Computed values

Formula	Symmetry	System	Functional	Remark	⁶⁹Ga isotropic hyperfine coupling [MHz]	Dipolar hyperfine coupling T(⁶⁹Ga) (A∥ = A_iso + 2T) [MHz]
zinc-blende GaP	F-43m	Te on P's site next to interstitial H, charge +1, spin 1/2, about Cs symmetry, nucleus: Ga with 4 P at 2.36 to 2.62 Å, with the most spin	r2SCAN on HSE06 geometries	this charge is never the stable one; the isotropic part lacks core polarization; in a test radical the isotropic part was over 25% off the all-electron value	1158	65.0
beta-gallium oxide	-	complex of an In dopant on a Ga site and a vacant O site, charge +1, spin 1/2, on the Ga site with 4 O at a mean 1.84 Å and the O site with 3 Ga at a mean 1.91 Å, about Cs symmetry, nucleus: Ga with 5 O at 1.90 to 2.03 Å, 3.31 Å from the atom with the most spin, mean of 2 alike	r2SCAN on HSE06 geometries	this charge is never the stable one; the isotropic part lacks core polarization; in a test radical the isotropic part was over 25% off the all-electron value	56.2	7.70
gallium nitride	-	complex of an In dopant on a Ga site and a Li dopant on a Ga site, charge 0, spin 1, about C1 symmetry, nucleus: Ga with 4 N at 1.93 to 1.95 Å, 3.32 Å from the atom with the most spin	HSE06 hybrid DFT	the isotropic part lacks core polarization	-49.6	-0.69
gallium arsenide	-	complex of an O dopant on an As site and a Se dopant on an As site, charge +1, spin 1/2, about Cs symmetry, nucleus: Ga with 2 As at 2.46 Å and 1 Se at 2.58 Å, with the most spin	PBEsol on HSE06 geometries	this charge is never the stable one; the isotropic part lacks core polarization	1892	59.8